Simulation summary

ZrMgTeO₆ (P312), (11-20) in-plane biaxial strain of +1% | PET-MAD-S 1.6+D3(BJ) (machine-learned potential) | strain energy 1.482 meV/atom | mean in-plane stress σ∥ (positive = tensile) 1.893 GPa
GaB₂N₂P (I-4m2), (110) in-plane biaxial strain of -1% | SCAN | strain energy 2.989 meV/atom | mean in-plane stress σ∥ (positive = tensile) -4.771 GPa
BN (F-43m), +1.2% uniaxial strain parallel to [001] | DFT-r2SCAN | strain energy 1.881 meV/atom | σ_uniaxial (tensile > 0) 9.091 GPa
rock-salt CdS (Fm-3m), -1% biaxial strain in the (001) plane | PET-OMat-S (machine-learned potential) | strain energy 1.718 meV/atom | mean in-plane stress σ∥ (positive = tensile) -1.336 GPa
strontium calcium zinc arsenide (SrCaZnAs₂) (Cmc2₁), (100) in-plane biaxial strain of +1.6% | PET-OMAD-S (machine-learned potential) | strain energy 3.036 meV/atom | mean in-plane stress σ∥ (positive = tensile) 1.224 GPa
CuPS₃ (P4₂/mnm), +1.2% uniaxial strain parallel to [001] | DFT-PBEsol | strain energy 0.526 meV/atom | σ_uniaxial (tensile > 0) 0.698 GPa
beta-BeO, under uniaxial strain of +2% in the [110] direction, other dimensions fixed | MS0 | strain energy 3.238 meV/atom | σ_uniaxial (tensile > 0) 7.843 GPa
Al₈P₄As₃Sb (P3m1), -0.75% uniaxial strain parallel to [11-20] | DFT-PBEsol | strain energy 0.433 meV/atom | σ_uniaxial (tensile > 0) -0.832 GPa
Zn₃Hg₄Se₂Te₅ (R3m), (11-20) in-plane biaxial strain of +1.6% | Stillinger-Weber (force field) | strain energy 3.480 meV/atom | mean in-plane stress σ∥ (positive = tensile) 1.159 GPa
CaF2 (Fm-3m), +2% biaxial strain in the (110) plane | DFT-PBEsol | strain energy 4.648 meV/atom | mean in-plane stress σ∥ (positive = tensile) 2.727 GPa
AlBN₂ (P-4m2), (001) in-plane biaxial strain of -1% | DFT-PBEsol | strain energy 2.750 meV/atom | mean in-plane stress σ∥ (positive = tensile) -5.344 GPa
Cs₃H₂F (Immm), (001) in-plane biaxial strain of -0.75% | SevenNet-l3i5 (machine-learned potential) | strain energy 0.145 meV/atom | mean in-plane stress σ∥ (positive = tensile) -0.098 GPa